{"compound": "HgZn2CdSe3Te", "space_group": "Cc", "method": "HSE06", "formation energy [eV/atom]": -0.62}
{"compound": "IrNi4", "space_group": "I4/mmm", "method": "PBEsol", "volume [Å³/atom]": 11.2}
{"compound": "Zn2SnPb3Te6", "space_group": "P3m1", "method": "PBEsol", "density of states within about 0.4 eV of the Fermi level [states/eV per atom]": 0.222}
{"compound": "Co5Pd2Ni5", "space_group": "C2/m", "method": "PBEsol", "formation energy [eV/atom]": 0.03}
{"compound": "Au3InO6", "space_group": "P-1", "method": "mBJ", "computed band gap [eV]": 1.87}
{"compound": "Na2InH5", "space_group": "P4/mmm", "method": "HSE06", "volume [Å³/atom]": 14.8}
{"compound": "Rh2CoSe4", "space_group": "C2/m", "system": "+3.6% shear strain between [001] and [010]", "method": "BEEF-vdW", "magnetic moment [μB/atom]": 0.12}
{"compound": "RhMgSi2", "space_group": "P21/m", "method": "LDA", "density of states within about 0.2 eV of the Fermi level [states/eV per atom]": 0.332}
{"compound": "ZnSi5", "space_group": "Cmmm", "method": "HSE06", "density of states within about 0.2 eV of the Fermi level [states/eV per atom]": 0.378}
{"compound": "1T-SiTe2", "space_group": "P-3m1", "system": "+2.4% uniaxial strain along [1-100]", "experiment": "unstrained SiTe2 (phase not stated): density = 4.39 g/cm³", "method": "r2SCAN+D3(BJ)", "lattice constant a [Å]": 3.835, "lattice constant c [Å]": 6.711, "density [g/cm³]": 5.608, "mean distance to the nearest neighbour [Å]": 2.706, "shortest distance from Si to its first shell of neighbours [Å]": 2.706, "longest distance from Si to its first shell of neighbours [Å]": 2.736}
{"compound": "CoAl2SeO8", "space_group": "Cmmm", "method": "HSEsol", "computed band gap [eV]": 1.71}
{"compound": "Hf2MoWO10", "space_group": "Pm", "method": "r2SCAN", "lattice constant a [Å]": 6.432, "lattice constant b [Å]": 3.763, "lattice constant c [Å]": 7.427, "density [g/cm³]": 7.360, "mean distance to the nearest neighbour [Å]": 1.881, "β of the conventional cell [°]": 90.89}
{"compound": "Fe4Co6Pd5Pt", "space_group": "P-1", "method": "SevenNet-l3i5 (machine-learned potential)", "volume [Å³/atom]": 13.1}
{"compound": "InCuO", "space_group": "P21/m", "system": "at 4.5 GPa", "method": "PBEsol", "computed band gap [eV]": 0.00}
{"compound": "Zn2LaGeC", "space_group": "Cmcm", "system": "+1.6% biaxial strain in the (001) plane", "method": "MVS", "density of states within about 0.2 eV of the Fermi level [states/eV per atom]": 0.427}
{"compound": "NbTaZr", "space_group": "P3m1", "method": "r2SCAN", "volume [Å³/atom]": 19.5}